* SnGe3 (space group Cmcm), (001) surface, 6.3 Å film, hydrogen-capped: HISS (remark: doubtful: this k-mesh is coarse for a metal) conduction band minimum below the vacuum level 3.1 eV
* Al2O6Sr3 (space group I4/mmm, no. 139), P_O center (next to 2 Al), 1 in 24: r²SCAN+D3(BJ)-ATM net μ_spin per cell 1 μB, largest local spin magnetic moment μ_spin 0.431 μB
* CdI2-type Te2Zr, Ba_Zr center, 1 in 9: r²SCAN+rVV10 mean density of states in a window of roughly ±0.4 eV centred on E_F 0.300 states/eV per atom
* CoNi2, (001) surface slab, about 10 Å thick: DFT-HSE06 mean density of states in a window of roughly ±0.2 eV centred on E_F 0.266 states/eV per atom, largest local spin magnetic moment μ_spin 2.181 μB
* MgMnSi (space group P4/nmm, no. 129), (100) surface, 9.5 Å film: BEEF-vdW net magnetic moment μ 0.7 μ_B/atom
* CSb3Zr5 (space group P63/mcm, no. 193): DFT-r2SCAN mean density of states in a window of roughly ±0.4 eV centred on E_F 0.521 states/eV per atom
* alpha-V2O5 (space group Pmmn), Cu substituting for V, 1 in 8: DFT-PBEsol net μ_spin per cell 2 μB, largest local spin magnetic moment μ_spin 1.248 μB
* ordered CaSi0.5Ge0.5O3 (space group Fm-3m, no. 225): DFT-r2SCAN ΔE_f -2.8 eV atom⁻¹
* NbS4W (space group R3m, no. 160): HSEsol+SOC mean density of states in a window of roughly ±0.4 eV centred on E_F 0.302 states/eV per atom
* FeIr3 (space group Pm-3m, no. 221): TM mean density of states in a window of roughly ±0.4 eV centred on E_F 1.109 states/eV per atom, spin polarisation in the vicinity of the Fermi level 25.60 %
* Al5Cd7Mn2 (space group C2, no. 5): PET-OMat-S (machine-learned potential) ΔE_f 0.1 eV atom⁻¹
* VTaC2 (space group P3), neutral Ta vacancy (site 1 of 3), 36-atom cell, from the pure elements: DFT-HSE06 (remark: doubtful: it includes the strain energy of another functional's geometry) defect formation energy 8.1 eV
* Au2MgY (space group Fm-3m, no. 225): BLYP mean density of states in a window of roughly ±0.4 eV centred on E_F 0.549 states/eV per atom
* CoPdZr4 (space group P4/mcc, no. 124): DFT-PBEsol ΔE_f -0.4 eV atom⁻¹
* MgPdSrZn (space group R3m, no. 160), V_Mg^{0} center, 32-atom cell, from the pure elements: BEEF-vdW (remark: doubtful: it includes the strain energy of another functional's geometry) defect formation energy 0.9 eV
* ordered GeS0.5Se0.25Te0.25 (space group P21/m, no. 11), (010) surface, 7.8 Å film: DFT-r2SCAN (remark: doubtful: it includes the strain energy of another functional's geometry) surface energy γ 0.1 J m⁻²